According to RS-DDH, Ge substituting for Sb in Y3SbO7 (Cmcm) (1 in 4) has a calculated widest gap near the Fermi level of 4.375 eV, a calculated gap between filled and empty levels of 1.368 eV, a net spin moment of the cell of 1 μB and a largest spin moment on one atom of 0.221 μB.
At the GGA-PBEsol level, neutral antisite Ir on the Al sublattice (Ir_Al) in Al3IrMg2 (P6_3/mmc) (periodic cell with 36 atoms) shows a density of states within about 0.4 eV of the Fermi level of 0.402 states/eV per atom.
According to r²SCAN, In3AlGa2P6 (Cm) (remark: doubtful) has a mean electron effective mass of 0.14 m_e.
According to GGA-PBEsol, the PtV3N(100) surface (C2/m) (t_film = 4.4 Å) has a work function of 4.82 eV.